Cu3AsSe4 (space group P-43m), at 0.5 GPa
functional: SevenNet-0 (machine-learned potential)
mean atomic volume: 22.0 Å^3/atom

Al2SSeTe (space group Cc)
functional: SCAN+rVV10
calculated E_gap: 2.74 eV

CdPb2SeTe2 (space group I-4m2)
functional: GGA-PBEsol
ΔH_f: -0.23 eV/atom

In3Ni3Rh3ScY2 (space group Imm2), -0.5% equibiaxial strain in (010)
functional: GGA-PBEsol
lowest q = 0 optical phonon frequency ν_opt (minus sign if imaginary): 57.21 1/cm

AsB3PSb (space group P3m1), -1.5% equibiaxial strain in (0001)
functional: PET-MAD-S 1.6 (machine-learned potential)
mean atomic volume: 14.0 Å^3/atom

aluminum orthoniobate (space group Pnc2), +0.8% uniaxial deformation along [100]
functional: r²SCAN
strain energy: 0.661 meV per atom
uniaxial stress (tension positive): 2.627 GPa

Ca2SSe2Sr (space group Immm)
functional: QSGW
calculated E_g^dir: 4.844 eV

Cd2S3SeZn2 (space group Pmm2)
functional: mBJ
reciprocal of the direction-averaged inverse hole effective mass: 0.585 mₑ

ordered Cd0.8Zn0.2Te (space group R3m)
functional: GGA-PBEsol
reciprocal of the direction-averaged inverse hole effective mass: 0.148 mₑ

PtV2Zn5 (space group C222)
functional: PET-OMat-S (machine-learned potential)
bulk modulus B: 118 GPa

Al2Ga2InSb5 (space group Imm2)
functional: GGA-PBEsol
polycrystalline P-wave velocity: 4.153 km s⁻¹
S-wave velocity of the polycrystalline material: 2.339 km s⁻¹
Debye temperature (elastic): 249.4 K

MoSSe (space group Cm)
functional: GFN1-xTB (tight binding)
remark: doubtful: it relaxed to a cell whose proportions differ from the given one's by over 8%
mean atomic volume: 18.8 Å^3/atom

Ag3Co2Ti3 (space group P-62m)
functional: GGA-PBEsol
mean atomic volume: 14.6 Å^3/atom

Ca2O6PbZr (space group R3)
functional: SevenNet-0 (machine-learned potential)
ΔH_f: -2.52 eV/atom

Hg4Mg2SSe5 (space group Cm), (100)-plane biaxial strain: +1.5%, cell clamped out of plane
functional: SevenNet-l3i5 (machine-learned potential)
lowest q = 0 optical phonon frequency ν_opt (minus sign if imaginary): 25.77 1/cm

sodium lanthanum titanate (space group R3)
functional: vdW-DF-C09
remark: doubtful: it includes the strain energy of another functional's geometry
ΔH_f: -3.46 eV/atom

Au2NiZn (space group Pmmm)
functional: HSE
remark: without LO-TO splitting
highest optical phonon frequency at Γ: 203 1/cm

Mo2V (space group I4/mmm)
functional: r²SCAN
stiffness matrix element C13: 151.6 GPa
stiffness matrix element C33: 446.3 GPa
stiffness matrix element C44: 78.25 GPa
VRH Poisson's ratio: 0.319
polycrystalline P-wave velocity: 6.519 km s⁻¹
S-wave velocity of the polycrystalline material: 3.358 km s⁻¹

Au2F8LiNa (space group C2/m)
functional: optB88-vdW
remark: doubtful: it includes the strain energy of another functional's geometry
ΔH_f: -1.88 eV/atom

Li2O4PTl (space group I-42m), -1.5% [100] uniaxial strain, lateral dimensions fixed
functional: HSE
mean distance to the closest neighbouring atom: 1.826 Å
shortest center-to-vertex distance in the O coordination polyhedron: 1.547 Å
longest O bond length in the first coordination shell: 1.547 Å

C3Nb2TaTi (space group R3m)
functional: rev-vdW-DF2
DOS within ~0.2 eV of E_F: 0.508 states/eV per atom

AuCl2Cs4H (space group P2/m), +1% uniaxial deformation along [010]
functional: GGA-PBEsol
strain energy: 0.137 meV per atom
uniaxial stress (tension positive): 0.110 GPa

GeSiY2Zr2 (space group P4mm)
functional: r²SCAN
ΔH_f: -0.78 eV/atom

Zr5In (space group P-62m)
functional: mBEEF
ΔH_f: -0.15 eV/atom